Within PBEsol + Boltzmann transport with a constant relaxation time, rock-salt ZrN (Fm-3m) (r2SCAN structure) (remark: the same calculation in r2SCAN missed its lab check on Hall coefficients for a constant mean free path) is found to have an ordinary RH at 295 K (low-field limit, negative if electron-like) of -1.26 ×10⁻¹⁰ m³/C.